Al<sub>3</sub>Ru<sub>4</sub>Ge (space group Pmmm) by HSE06 => volume per atom 13.1 Å³ per atom
Au<sub>2</sub>RbCs (space group P4/mmm) by HSE06 => computed energy band gap 0.74 eV
Rb2LiTlI4 (space group P2/m) by HSE06 => computed smallest direct gap 4.149 eV
VTiSi<sub>2</sub> (space group P2/m) by PBEsol (remark: without LO-TO splitting) => maximum zone-center phonon frequency (no LO-TO splitting) 392 cm⁻¹